First-principles data

- Si(100)-(2×1), with one Cl on each dimer atom, one impact of a neutral 50 eV Ar atom, incident along the normal, on a line that passes 0.51 Å from Cl 1.9 Å above the top and 0.27 Å from Si at the top, slab at 0 K: r2SCAN molecular dynamics (remark: not checked against measurements; one trajectory, not a mean) kinetic energy of the scattered Ar 2.02 eV, retained energy fraction of reflected Ar 4.0 %, angle of reflection θ_r of Ar relative to the normal 32 degrees, angle between the incoming and outgoing velocity vectors of the reflected argon 148 degrees